DFT results

Compound  Space group  Functional  Second-order elastic constant C11 [GPa]  Second-order elastic constant C12 [GPa]  Second-order elastic constant C13 [GPa]  Second-order elastic constant C33 [GPa]  Second-order elastic constant C44 [GPa]  Second-order elastic constant C66 [GPa]
Al2Au2La  P4/nmm  r²SCAN  167  54.2  85.1  148  50.0  31.8